Calculations on La substituting for Zr paired with Ti substituting for Zr in monoclinic ZrO₂ in P2₁/c, No. 14 (charge -2, spin 1/2, about C1 symmetry, nucleus: Zr with 7 O at 2.05 to 2.32 Å, 3.55 Å from the atom with the most spin) with DD-PBE0 on HSE06 geometries (remark: hardly checked against measurements for such a metal; the isotropic part is numerically unsure by about 3 MHz; the isotropic part lacks core polarization) yield an isotropic ⁹¹Zr hyperfine coupling a of -4.18 MHz.
Calculations on Pt substituting for Hf in ordered Hf₀.₅Zr₀.₅O₂ in Pc, No. 7 (polar orthorhombic phase, Hf and Zr in alternate (001) planes, charge -3, spin 1/2, about C1 symmetry, nucleus: Zr with 7 O at 2.02 to 2.33 Å and 1 Pt at 2.77 Å, 2.77 Å from the atom with the most spin) with r²SCAN on HSE06 geometries (remark: hardly checked against measurements for such a metal; this charge is never the stable one; the isotropic part is numerically unsure by about 3 MHz; the isotropic part lacks core polarization; in a test radical the isotropic part was over 25% off the all-electron value) yield an isotropic ⁹¹Zr hyperfine coupling a of 2.83 MHz.